Crystal; Symmetry; Theory; Result
Cs2UAs2O9; Pmmn; r²SCAN; "n-type DOS effective mass 36 mₑ; effective DOS Nc (T = 300 K) 5.3e+21 cm⁻³; energy offset of the second conduction band from the first 0.00 eV; hole effective mass 13 mₑ; hole DOS effective mass 8.0 mₑ; Nv at 300 K 5.7e+20 cm⁻³"
CuSO4·H2O; P-1; r²SCAN; "n-type DOS effective mass 17 mₑ; effective DOS Nc (T = 300 K) 1.7e+21 cm⁻³; ΔE to next CB (same spin) 0.07 eV; hole effective mass 22 mₑ; hole DOS effective mass 13 mₑ; Nv at 300 K 1.2e+21 cm⁻³"
PaNdSr2S6; P21/c; r2SCAN+rVV10; "n-type DOS effective mass 17 mₑ; effective DOS Nc (T = 300 K) 1.8e+21 cm⁻³; energy offset of the second conduction band from the first 0.00 eV; hole effective mass 1.7 mₑ; hole DOS effective mass 4.7 mₑ; Nv at 300 K 2.5e+20 cm⁻³"
CsEuSe2O8; R-3; r²SCAN; "n-type DOS effective mass 11 mₑ; effective DOS Nc (T = 300 K) 9e+20 cm⁻³; ΔE to next CB (same spin) 3.87 eV; energy separation to the opposite-spin conduction band minimum 3.84 eV; hole effective mass 15 mₑ; hole DOS effective mass 14 mₑ"
CuBa3Sb2O9; Cmc21; r²SCAN; "n-type DOS effective mass 0.35 mₑ; effective DOS Nc (T = 300 K) 5.3e+18 cm⁻³; ΔE to next CB (same spin) 0.19 eV; hole effective mass 4.8 mₑ; hole DOS effective mass 5.5 mₑ; Nv at 300 K 3.3e+20 cm⁻³"
YPuS3; Pnma; r²SCAN; "n-type DOS effective mass 0.45 mₑ; effective DOS Nc (T = 300 K) 7.5e+18 cm⁻³; ΔE to next CB (same spin) 0.16 eV; energy separation to the opposite-spin conduction band minimum 0.26 eV; hole effective mass 2.6 mₑ; hole DOS effective mass 2.3 mₑ"
Cu4SrS3; Cmcm; r²SCAN; "n-type DOS effective mass 0.32 mₑ; effective DOS Nc (T = 300 K) 4.6e+18 cm⁻³; energy offset of the second conduction band from the first 1.28 eV; hole effective mass 0.52 mₑ; hole DOS effective mass 0.86 mₑ; Nv at 300 K 2e+19 cm⁻³"
LiGdO2; Pnma; r²SCAN; "n-type DOS effective mass 2.7 mₑ; effective DOS Nc (T = 300 K) 1.1e+20 cm⁻³; ΔE to next CB (same spin) 0.00 eV; hole effective mass 4.8 mₑ; hole DOS effective mass 9.4 mₑ; Nv at 300 K 7.3e+20 cm⁻³"
RbScSiSe4; P21/m; r2SCAN+rVV10; "n-type DOS effective mass 1.8 mₑ; effective DOS Nc (T = 300 K) 6e+19 cm⁻³; energy offset of the second conduction band from the first 0.24 eV; hole effective mass 1.0 mₑ; hole DOS effective mass 3.4 mₑ; Nv at 300 K 1.5e+20 cm⁻³"
Co2LaSr3O8; Cm; r2SCAN+U; "n-type DOS effective mass 3.9 mₑ; effective DOS Nc (T = 300 K) 2e+20 cm⁻³; ΔE to next CB (same spin) 0.22 eV; hole effective mass 0.46 mₑ; hole DOS effective mass 1.0 mₑ; Nv at 300 K 2.5e+19 cm⁻³"
GaInCu2S4; I-42m; r²SCAN; "n-type DOS effective mass 0.14 mₑ; effective DOS Nc (T = 300 K) 1.3e+18 cm⁻³; energy offset of the second conduction band from the first 1.52 eV; hole effective mass 0.85 mₑ; hole DOS effective mass 1.7 mₑ; Nv at 300 K 5.6e+19 cm⁻³"
NaYTiO4; Pbcm; r²SCAN; "n-type DOS effective mass 2.2 mₑ; effective DOS Nc (T = 300 K) 8e+19 cm⁻³; energy offset of the second conduction band from the first 0.01 eV; hole effective mass 1.6 mₑ; hole DOS effective mass 2.5 mₑ; Nv at 300 K 1e+20 cm⁻³"
AgAl2O7B2; C2; r²SCAN; "n-type DOS effective mass 9.0 mₑ; effective DOS Nc (T = 300 K) 6.8e+20 cm⁻³; ΔE to next CB (same spin) 4.57 eV; energy separation to the opposite-spin conduction band minimum 4.08 eV; hole effective mass 4.4 mₑ; hole DOS effective mass 4.5 mₑ"
Pb2Cd2K3Rb; Pm; r²SCAN; "n-type DOS effective mass 0.73 mₑ; effective DOS Nc (T = 300 K) 1.6e+19 cm⁻³; energy offset of the second conduction band from the first 0.29 eV; hole effective mass 0.80 mₑ; hole DOS effective mass 0.97 mₑ; Nv at 300 K 2.4e+19 cm⁻³"
C17H9ClO3; P-1; r2SCAN+rVV10; "n-type DOS effective mass 6.7 mₑ; effective DOS Nc (T = 300 K) 4.4e+20 cm⁻³; energy offset of the second conduction band from the first 0.05 eV; hole effective mass 8.6 mₑ; hole DOS effective mass 12 mₑ; Nv at 300 K 1e+21 cm⁻³"
K4H2S; I41/amd; r2SCAN+rVV10; "n-type DOS effective mass 5.2 mₑ; effective DOS Nc (T = 300 K) 3e+20 cm⁻³; energy offset of the second conduction band from the first 0.03 eV; hole effective mass 26 mₑ; hole DOS effective mass 37 mₑ; Nv at 300 K 5.7e+21 cm⁻³"